Calculated properties

With HSE06, we obtain for the Pd<sub>2</sub>NiAu (10-10) surface (R-3m, rhombohedral) (4.0-Å-thick slab) a total magnetic moment per atom of 0.47 μB per atom. With mBEEF, we obtain for Cs<sub>2</sub>GeCl<sub>5</sub>I (I4mm, tetragonal) a formation energy of -1.53 eV per atom. With PET-OMat-S (machine-learned potential), we obtain for the NbFe<sub>2</sub>In (110) surface (Fm-3m, cubic) (6.4-Å-thick slab) a surface formation energy of 1.84 J m⁻². With r²SCAN+SOC, we obtain for the Ti<sub>2</sub>Fe (001) surface (I4/mmm, tetragonal) (9.4-Å-thick slab) (remark: doubtful) a WF of 3.74 eV. With PBEsol, we obtain for Va<sub>Hf</sub><sup>0</sup> in LaHf<sub>2</sub>Zn<sub>9</sub> (R-3m, rhombohedral) (36-atom supercell, referenced to the pure elements) a formation enthalpy of 2.14 eV. With PBEsol, we obtain for Fe<sub>3</sub>GaAl<sub>2</sub> (P4/mmm, tetragonal) an elastic tensor component C<sub>13</sub> of 152.8 GPa, an elastic tensor component C<sub>33</sub> of 274.5 GPa, an elastic tensor component C<sub>44</sub> of 150.7 GPa, a largest atomic spin magnetic moment of 0.776 μB, a Poisson's ratio from the Hill-averaged bulk and shear moduli of 0.270 and an isotropic aggregate V<sub>P</sub> of 6.890 km s⁻¹. Calculations on S<sub>N</sub> (site 2 of 2) in MgCN<sub>2</sub> (Pnma, orthorhombic) (1/16 substitution) with r2SCAN yield a calculated widest band gap in the vicinity of the Fermi level of 1.504 eV and a calculated E<sub>LUMO</sub> − E<sub>HOMO</sub> of 1.504 eV. With r²SCAN+D3(BJ), we obtain for Fe<sub>Ga</sub> (site 1 of 6) in Ga<sub>6</sub>TeSe<sub>5</sub> (P3m1, trigonal) (1/18 substitution) a total spin magnetic moment of the cell of 4.963 μB and a largest atomic spin magnetic moment of 3.642 μB. With MS0, we obtain for the ordered Ga<sub>0.2</sub>Al<sub>0.8</sub>P<sub>0.4</sub>As<sub>0.6</sub> (100) surface (Imm2, orthorhombic) (7.9-Å-thick slab) a calculated E<sub>g</sub>^dir of 2.042 eV. With HSE06, we obtain for a neutral Ag vacancy (site 3 of 3) in Mg6Ag5Sn (C2/m) (24-atom cell, from the pure elements) (remark: doubtful: it includes the strain energy of another functional's geometry) a formation enthalpy of 0.60 eV. Calculations on a thin (11-20)-oriented layer of KCuCl<sub>2</sub> (thickness ≈ 10 Å, indices referred to the ordered cell) with r2SCAN yield a calculated bandgap of 3.46 eV. With r2SCAN, we obtain for La<sub>4</sub>Sn<sub>2</sub>O (I4/mmm, tetragonal) a formation energy of -1.48 eV per atom.